crystal, space group, case, functional, result
hexagonal LaNiLi, P-62m, -3.6% [0001] uniaxial strain, PBEsol, "near-Fermi-level density of states (DOS, window half-width ≈ 0.2 eV) 0.639 states/eV per atom"
hexagonal MoReTe4, P-6m2, -, LDA, "near-Fermi-level density of states (DOS, window half-width ≈ 0.2 eV) 0.679 states/eV per atom; largest atomic spin magnetic moment 0.033 Bohr magnetons"
orthorhombic La2ScV, Pmm2, -, SCAN, "near-Fermi-level density of states (DOS, window half-width ≈ 0.2 eV) 0.970 states/eV per atom; mean Fermi speed 3.004 10⁵ m/s; DOS spin polarization near E_F -22.90 %; largest atomic spin magnetic moment 2.515 Bohr magnetons"
tetragonal MoSiC2, P-4m2, +1% biaxial strain parallel to (001), r2SCAN, "near-Fermi-level density of states (DOS, window half-width ≈ 0.2 eV) 0.677 states/eV per atom; mean Fermi speed 3.847 10⁵ m/s; strain-induced change in total energy 2.124 meV atom⁻¹; mean in-plane stress (negative in compression) 2.909 GPa"